DFT results

Crystal & System & Method & Remark & Result \\
\hline
amorphous In-Ga-Zn oxide (In:Ga:Zn = 2:3:1) & In atom (bonded to 5 O; 2.99 Å from the defect) at an O vacancy holding one H (charge +1; as H on metal; the missing O was bonded to 2 Ga and 1 Zn; nearest metals Ga at 1.7 Å, Ga at 1.7 Å, Zn at 2.6 Å, Ga at 3.5 Å and Zn at 3.5 Å) & r2SCAN & such values missed their lab check, which had only other elements; a learned potential made the glass; includes a lasting rearrangement of the glass & quadrupole coupling C_Q of ¹¹⁵In 102 MHz; field-gradient asymmetry η 0.85 \\
amorphous indium-zinc oxide (5:1 In:Zn) & In atom (bonded to 5 O at 2.09 to 2.17 Å), defect-free, quenched sample 7 & r2SCAN & such values missed their lab check, which had only other elements; a learned potential made the glass & quadrupole coupling C_Q of ¹¹⁵In 211 MHz; field-gradient asymmetry η 0.83 \\
amorphous indium-zinc oxide (2:1 In:Zn) & In atom (neighbours O at 2.13, 2.15, 2.19 and 2.20 Å; H at 1.74 Å; nearest metal Zn at 3.15 Å; 1.74 Å from the defect) at an O vacancy holding two H (charge 0; as two H on metals; the missing O was bonded to 1 In and 2 Zn; nearest metals Zn at 2.0 Å, In at 2.1 Å, Zn at 2.3 Å, In at 3.4 Å and In at 3.4 Å) & LAK on r²SCAN geometries & such values missed their lab check, which had only other elements; a learned potential made the glass & quadrupole coupling C_Q of ¹¹⁵In -258 MHz; field-gradient asymmetry η 0.36 \\
amorphous indium-gallium oxide (2:1 In:Ga) & In atom (bonded to 6 O; 3.39 Å from the defect) at an O vacancy (charge +2; the missing O was bonded to 3 In; nearest metals In at 2.2 Å, In at 2.3 Å, In at 2.5 Å, In at 3.4 Å and In at 3.4 Å) & r2SCAN & such values missed their lab check, which had only other elements; a learned potential made the glass & quadrupole coupling C_Q of ¹¹⁵In 197 MHz; field-gradient asymmetry η 0.84 \\
amorphous indium-gallium oxide (3:1 In:Ga) & In atom (bonded to 7 O; to 6 O without the defect; 3.57 Å from the defect) at an O vacancy with one H 2.3 Å away (charge -1; as H on metal; the missing O was bonded to 3 In; the metals nearest to the vacant site are In at 1.3 Å, In at 2.0 Å, In at 2.5 Å, In at 3.7 Å and In at 3.8 Å) & LAK on r²SCAN geometries & such values missed their lab check, which had only other elements; a learned potential made the glass; the structure isn't a minimum in HSE06; it may ionize in a larger cell; metals trap two of the electrons, and in HSE06 such forms are almost never as stable as charge +1 & quadrupole coupling C_Q of ¹¹⁵In 133 MHz \\
amorphous indium-zinc oxide (1:1 In:Zn) & In atom (bonded to 6 O; 3.49 Å from the defect) at an O vacancy (charge +2; the missing O was bonded to 2 In and 2 Zn; nearest metals In at 2.1 Å, In at 2.2 Å, Zn at 2.4 Å, Zn at 2.7 Å and Zn at 3.3 Å) & LAK on r²SCAN geometries & such values missed their lab check, which had only other elements; a learned potential made the glass & quadrupole coupling C_Q of ¹¹⁵In -147 MHz \\
amorphous indium-gallium oxide (1:2 In:Ga) & In atom (bonded to 6 O; to 5 O without the defect; 2.96 Å from the defect) at interstitial H (charge -1; as a hydroxyl; nearest metals Ga at 2.3 Å, Ga at 2.5 Å, Ga at 2.5 Å, Ga at 2.6 Å and In at 3.0 Å) & r2SCAN & such values missed their lab check, which had only other elements; a learned potential made the glass; metals trap two of the electrons, and in HSE06 such forms are almost never as stable as charge +1; includes a lasting rearrangement of the glass & quadrupole coupling C_Q of ¹¹⁵In -309 MHz; field-gradient asymmetry η 0.51 \\
amorphous In-Ga-Zn oxide (In:Ga:Zn = 3:1:1) & In atom (bonded to 5 O and 1 H; to 5 O without the defect; 2.08 Å from the defect) at an O vacancy holding two H (charge 0; as two H on metals; the missing O was bonded to 3 In and 1 Zn; nearest metals In at 2.1 Å, In at 2.1 Å, Zn at 2.3 Å, In at 2.5 Å and Zn at 2.9 Å) & HSE06 on r²SCAN geometries & such values missed their lab check, which had only other elements; a learned potential made the glass & quadrupole coupling C_Q of ¹¹⁵In -208 MHz \\